Computed values

1. Co6Al7Ga [Pm]: HSE06 theoretical energy band gap 0.0 eV
2. SrMgPdGe2 [I-4m2], (100) surface, 6.4 Å film: HSE12s theoretical energy band gap 0.0 eV